Relaxed structures from a DFT study of the gas-phase protolysis Mo(NH2)2Cl2 + NH3 → Mo(NH2)3Cl + HCl

They can include metastable forms and fragments. Learned potentials proposed many of the starting structures.

A free molecule (2 Cl, 4 H, 1 Mo and 2 N atoms, triplet), relaxed in ωB97X-D3(BJ):
9
pbc="F F F"
Mo 0.421 0.083 0.426
Cl 1.971 -0.116 -1.231
Cl 1.322 0.434 2.488
N -0.367 -1.629 0.118
H -1.252 -1.94 0.5
H -0.02 -2.266 -0.588
N -0.491 1.558 -0.374
H -0.174 1.988 -1.234
H -1.41 1.89 -0.106

A free molecule (2 Cl, 4 H, 1 Mo and 2 N atoms, singlet), relaxed in ωB97X-D3(BJ):
9
pbc="F F F"
Mo 0.435 -0.373 0.596
Cl 2.656 0.042 0.722
Cl -0.658 -1.753 2.017
N -0.503 1.258 0.463
H -0.586 1.947 1.202
H -0.995 1.566 -0.371
N -0.021 -0.81 -1.18
H 0.253 -1.658 -1.663
H -0.582 -0.218 -1.788

A free molecule (1 Cl, 6 H, 1 Mo and 3 N atoms, triplet), relaxed in ωB97X-D3(BJ):
11
pbc="F F F"
Mo 0.114 0.05 0.247
Cl 1.326 1.51 1.587
N 1.492 -0.139 -1.085
H 2.363 0.372 -0.998
H 1.35 -0.459 -2.034
N -0.57 -1.689 0.761
H -1.419 -1.823 1.296
H -0.005 -2.529 0.789
N -1.337 1.277 -0.064
H -1.312 2.211 0.327
H -2.002 1.219 -0.825

A free molecule (1 Cl, 6 H, 1 Mo and 3 N atoms, singlet), relaxed in ωB97X-D3(BJ):
11
pbc="F F F"
Mo 0.307 0.27 0.352
Cl 1.526 1.13 2.089
N 1.327 -0.246 -1.188
H 1.994 0.361 -1.652
H 1.098 -1.029 -1.79
N -0.467 -1.357 0.925
H -1.335 -1.424 1.449
H 0.01 -2.253 0.913
N -1.211 1.316 -0.178
H -2.08 0.926 -0.525
H -1.168 2.306 -0.395

The reactants' complex (2 Cl, 7 H, 1 Mo and 3 N atoms, triplet), relaxed in ωB97X-D3(BJ):
13
pbc="F F F"
Mo 0.092 -0.126 -0.155
Cl -0.707 -1.95 1.145
Cl 0.685 1.934 -1.183
N 1.912 -0.62 0.111
H 2.678 -0.133 -0.337
H 2.18 -1.518 0.494
N -0.779 -0.755 -1.728
H -0.677 -0.297 -2.625
H -1.174 -1.684 -1.795
N -0.945 1.136 1.331
H -0.289 1.361 2.076
H -1.249 2.013 0.916
H -1.727 0.639 1.75
